Simulation summary

## Nb2SSe2Te in P3m1, ordered P3m1 structure with 27% unlike-atom pairs
LDA results
remark: doubtful: it includes the strain energy of another functional's geometry
energy relative to the P3m1 order with 8% unlike pairs: -3.017 meV/atom

## zinc nickel iron oxide (ZnNiFe4O8) in R3m
r²SCAN results
density: 5.305 g/cm³
mean distance to the nearest neighbour: 1.955 Å
lattice constant a: 5.971 Å
lattice constant c: 14.46 Å
mean distance from the Zn site to its 4 nearest neighbours: 1.957 Å
experiment: Zn0.5Ni0.5Fe2O4 (alloy, spinel, Fd-3m): density = 5.35 g/cm³ (ceramic, 298 K, X-ray density, X-ray diffraction)

## CdHgBr2I2 in P-4m2, +1% uniaxial strain along [110], other dimensions held
PBE+D3(BJ) results
mean distance to the nearest neighbour: 2.745 Å
shortest distance from Cd to its first shell of neighbours: 2.807 Å
longest distance from Cd to its first shell of neighbours: 2.807 Å

## Fe2CoNi in P2/m
RPBE results
calculated band gap: 0.00 eV

## titanium ruthenium oxide (TiRuO4) in P2_1/c, under biaxial strain of +3% in the (010) plane
PBE results
lattice constant a: 5.048 Å
lattice constant b: 4.750 Å
lattice constant c: 5.070 Å
density: 5.819 g/cm³
mean distance to the nearest neighbour: 1.987 Å
shortest distance from O to its first shell of neighbours: 1.986 Å

## calcium titanium tin oxide (Ca3Ti2SnO9) in P4/mmm
PBE0 results
calculated band gap: 4.08 eV

## NbWO5 in Amm2, -2.4% biaxial strain in the (001) plane
PBEsol results
density of states within about 0.2 eV of the Fermi level: 0.418 states/eV per atom
energy relative to the unstrained cell: 25.52 meV/atom
mean in-plane stress, positive in tension: -12.50 GPa

## MnFeCr4S8 in F-43m, -2% uniaxial strain along [110]
PBEsol results
remark: not the ground state
largest spin moment on one atom: 3.912 μB
energy relative to the unstrained cell: 1.887 meV/atom
uniaxial stress, positive in tension: -1.630 GPa